Computed values

Q: What does DFT (PBE) give for Ti5Nb4Ga [P4/mmm]?
A: The mass density is 6.57 g cm⁻³, the energy relative to competing phases is 77 meV/atom, the cohesive energy is 5.75 eV per atom and the DOS(E_F) is 1.82 per eV per atom.